DFT results

[r²SCAN] wurtzite gallium(III) nitride: enthalpy of formation = -0.65 eV per atom [experiment: formation enthalpy = -160 kJ/mol]
[r²SCAN] ZnMg4O5 (space group I4/m, #87): atomic volume = 9.3 Å3/atom